B3PW91 predicts that GeTe4Zn2 (space group I-42m, no. 121) (uniaxially strained by -1.5% along [100]) has a calculated bandgap energy of 1.71 eV.